Computed values

BaPtSb (P-6m2) | Ziman's formula (on r²SCAN's electron-phonon coupling, with PBEsol's spin-orbit correction) | phonon-limited TCR at 300 K (r2SCAN, including any SOC correction): 0.341 % per K
HfTi4N4 (I4/m) | Ziman's formula (on r²SCAN's electron-phonon coupling, with PBEsol's spin-orbit correction) | phonon-limited TCR at 300 K (r2SCAN, including any SOC correction): 0.449 % per K
Sn5Te6 (R-3m) | Ziman's formula (on r²SCAN's electron-phonon coupling, with PBEsol's spin-orbit correction) | phonon-limited TCR at 300 K (r2SCAN, including any SOC correction): 0.340 % per K
Sn3Te (P4/mmm) | Ziman's formula (on r²SCAN's electron-phonon coupling, with PBEsol's spin-orbit correction) | phonon-limited TCR at 300 K (r2SCAN, including any SOC correction): 0.342 % per K
Ta3Mo (Immm) | Ziman's formula (on r²SCAN's electron-phonon coupling, with PBEsol's spin-orbit correction) | phonon-limited TCR at 300 K (r2SCAN, including any SOC correction): 0.358 % per K
MnP-type PtGe (Pnma), spin-orbit: if heavy | Ziman's formula (on r²SCAN's electron-phonon coupling, with PBEsol's spin-orbit correction) | phonon-limited TCR at 300 K (r2SCAN, including any SOC correction): 0.346 % per K
Ni5SnAs2 (Immm) | Ziman's formula (on r²SCAN's electron-phonon coupling, with PBEsol's spin-orbit correction) | phonon-limited TCR at 300 K (r2SCAN, including any SOC correction): 0.357 % per K
Ir2NbAl (P4/mmm) | Ziman's formula (on r²SCAN's electron-phonon coupling, with PBEsol's spin-orbit correction) | phonon-limited TCR at 300 K (r2SCAN, including any SOC correction): 0.355 % per K
YAuIn2 (I4/mmm) | Ziman's formula (on r²SCAN's electron-phonon coupling, with PBEsol's spin-orbit correction) | phonon-limited TCR at 300 K (r2SCAN, including any SOC correction): 0.343 % per K
Sc2AsTe (P63/mmc), spin-orbit: if heavy | Ziman's formula (on r²SCAN's electron-phonon coupling, with PBEsol's spin-orbit correction) | phonon-limited TCR at 300 K (r2SCAN, including any SOC correction): 0.375 % per K
Hf3CdN (Cmcm) | Ziman's formula (on r²SCAN's electron-phonon coupling, with PBEsol's spin-orbit correction) | phonon-limited TCR at 300 K (r2SCAN, including any SOC correction): 0.367 % per K
L1₁-ordered PtCu | Ziman's formula (on r²SCAN's electron-phonon coupling, with PBEsol's spin-orbit correction) | phonon-limited TCR at 300 K (r2SCAN, including any SOC correction): 0.356 % per K
Th3P4-type La3Te4 | Ziman's formula (on r²SCAN's electron-phonon coupling, with PBEsol's spin-orbit correction) | phonon-limited TCR at 300 K (r2SCAN, including any SOC correction): 0.341 % per K
ordered Hf0.8Ti0.2C (I4/m) | Ziman's formula (on r²SCAN's electron-phonon coupling, with PBEsol's spin-orbit correction) | phonon-limited TCR at 300 K (r2SCAN, including any SOC correction): 0.492 % per K
Ti7TaC8 (Fm-3m) | Ziman's formula (on r²SCAN's electron-phonon coupling, with PBEsol's spin-orbit correction) | phonon-limited TCR at 300 K (r2SCAN, including any SOC correction): 0.532 % per K
TlCu2Te2 (I4/mmm) | Ziman's formula (on r²SCAN's electron-phonon coupling, with PBEsol's spin-orbit correction) | phonon-limited TCR at 300 K (r2SCAN, including any SOC correction): 0.340 % per K
Ti2TaGe2 (P4/mbm) | Ziman's formula (on r²SCAN's electron-phonon coupling, with PBEsol's spin-orbit correction) | phonon-limited TCR at 300 K (r2SCAN, including any SOC correction): 0.383 % per K
SrBi3 (Pm-3m) | Ziman's formula (on r²SCAN's electron-phonon coupling, with PBEsol's spin-orbit correction) | phonon-limited TCR at 300 K (r2SCAN, including any SOC correction): 0.335 % per K
Sc3TaN4 (P63/mmc), spin-orbit: if heavy | Ziman's formula (on r²SCAN's electron-phonon coupling, with PBEsol's spin-orbit correction) | phonon-limited TCR at 300 K (r2SCAN, including any SOC correction): 0.564 % per K
CsPd2Sb (Pmmn) | Ziman's formula (on r²SCAN's electron-phonon coupling, with PBEsol's spin-orbit correction) | phonon-limited TCR at 300 K (r2SCAN, including any SOC correction): 0.344 % per K
HfTa2AlC2 (P63/mmc) | Ziman's formula (on r²SCAN's electron-phonon coupling, with PBEsol's spin-orbit correction) | phonon-limited TCR at 300 K (r2SCAN, including any SOC correction): 0.460 % per K
Hf2InC MAX phase (P63/mmc) | Ziman's formula (on r²SCAN's electron-phonon coupling, with PBEsol's spin-orbit correction) | phonon-limited TCR at 300 K (r2SCAN, including any SOC correction): 0.385 % per K
Ta2MoSeS5 (Cm) | Ziman's formula (on r²SCAN's electron-phonon coupling, with PBEsol's spin-orbit correction) | phonon-limited TCR at 300 K (r2SCAN, including any SOC correction): 0.353 % per K
LuHfN2 (R-3m) | Ziman's formula (on r²SCAN's electron-phonon coupling, with PBEsol's spin-orbit correction) | phonon-limited TCR at 300 K (r2SCAN, including any SOC correction): 0.452 % per K